First-principles data

compound	case	method	remark	result
reaction CH$_{3}$NC(CH$_{3}$)NC* + O* → CH$_{2}$NC(CH$_{3}$)NC* + OH* on the Rh(111) surface	-	harmonic transition-state theory on RPBE//rev-vdW-DF2	-	log10 of the forward rate constant in s⁻¹ (200 °C, per site at unit coverages) -1.7; log10 of the forward rate constant in s⁻¹ (300 °C, per site at unit coverages) 0.7; log10 of the forward rate constant in s⁻¹ (400 °C, per site at unit coverages) 2.5; log10 of the backward rate constant in s⁻¹ (300 °C, per site at unit coverages) 3.2
dissociation step H$_{2}$(a) → 2 H(a) over Mo(321) with an adlayer of 5.4 SiCl per nm²	slab area 1.11 × 10⁻¹⁴ cm² per cell	harmonic transition-state theory on rev-vdW-DF2	this method missed its lab check on clean surfaces' barriers; an adsorbed state may be short-lived; it may split as it lands; the layer is metastable	log10 of the forward rate constant in s⁻¹ (200 °C) 12.2; log10 of the forward rate constant in s⁻¹ (300 °C) 12.4; log10 of the forward rate constant in s⁻¹ (400 °C) 12.5
elementary step SiH$_{2}$* → SiH* + H* on Si-terminated MoSi$_{2}$(10$\bar{1}$1) (hexagonal phase)	-	harmonic transition-state theory on optB88-vdW//rev-vdW-DF2	the same calculation in rev-vdW-DF2 missed its lab check on barriers; no saddle was found on the path	log10 of the forward rate constant in s⁻¹ (200 °C) 12.8; log10 of the forward rate constant in s⁻¹ (300 °C) 13.0; log10 of the forward rate constant in s⁻¹ (400 °C) 13.0; log10 of the backward rate constant in s⁻¹ (300 °C, per site at unit coverages) 8.4
the reaction Ru(C2H5)(CO)2* → Ru(C2H5)(CO)* + CO* on Ru(10-15)	-	harmonic transition-state theory on RPBE//rev-vdW-DF2	-	log10 of the forward rate constant in s⁻¹ (200 °C) 13.0; log10 of the forward rate constant in s⁻¹ (300 °C) 13.1; log10 of the forward rate constant in s⁻¹ (400 °C) 13.1; log10 of the backward rate constant in s⁻¹ (300 °C, per site at unit coverages) 11.9
decomposition of surface-bound CNH$_{2}$ to surface-bound CNH and hydrogen adatom on Ir(111)	-	harmonic transition-state theory on optB88-vdW//rev-vdW-DF2	the same calculation in rev-vdW-DF2 missed its lab check on barriers	log10 of the forward rate constant in s⁻¹ (200 °C) -1.4; log10 of the forward rate constant in s⁻¹ (300 °C) 1.0; log10 of the forward rate constant in s⁻¹ (400 °C) 2.6; log10 of the backward rate constant in s⁻¹ (300 °C, per site at unit coverages) 2.1
NH$_{2}$N* → NH$_{2}$* + N* on TiN(100) (N/Ti-terminated)	-	harmonic transition-state theory on optB88-vdW//rev-vdW-DF2	the same calculation in rev-vdW-DF2 missed its lab check on barriers	log10 of the forward rate constant in s⁻¹ (200 °C) 1.5; log10 of the forward rate constant in s⁻¹ (300 °C) 3.5; log10 of the forward rate constant in s⁻¹ (400 °C) 4.9; log10 of the backward rate constant in s⁻¹ (300 °C, per site at unit coverages) -0.7
loss of one F atom from adsorbed SiHF$_{2}$ to the surface, forming SiHF* and F*, on Si-terminated TiSi$_{2}$ (C54) (111)	-	harmonic transition-state theory on r2SCAN+rVV10//rev-vdW-DF2	the same calculation in rev-vdW-DF2 missed its lab check on barriers	log10 of the forward rate constant in s⁻¹ (200 °C) 7.9; log10 of the forward rate constant in s⁻¹ (300 °C) 8.7; log10 of the forward rate constant in s⁻¹ (400 °C) 9.3; log10 of the backward rate constant in s⁻¹ (300 °C, per site at unit coverages) 10.4
Ti(CH$_{3}$)Cl$_{2}$* + AlH$_{3}$Cl* -> TiH(CH$_{3}$)Cl$_{2}$* + AlH$_{2}$Cl* on γ-TiAl(110) with Al termination	-	harmonic transition-state theory on RPBE//rev-vdW-DF2	may include the slab's own magnetism; a bond is so stretched that an adsorbate may be little more than its pieces; no saddle, as the path falls straight to the products	log10 of the forward rate constant in s⁻¹ (200 °C, per site at unit coverages) 10.3; log10 of the forward rate constant in s⁻¹ (300 °C, per site at unit coverages) 10.7; log10 of the forward rate constant in s⁻¹ (400 °C, per site at unit coverages) 11.0